Calculated properties

Crystal & Symmetry & System & measured & Theory & Result \\
\hline
B2 ScRu & Pm-3m & at 16 GPa & ScRu (B2, Pm-3m) at ambient pressure: melting point 2473 K & DFT (PBEsol) & DOS within ~0.2 eV of E$_{F}$ 0.771 states/eV per atom; avg. Fermi velocity v$_{F}$ 5.900 10⁵ m/s; melting point 2626 K \\
ordered In$_{0.375}$Al$_{0.625}$N & P3m1 & - & - & r2SCAN meta-GGA & volume 12.3 Å3/atom \\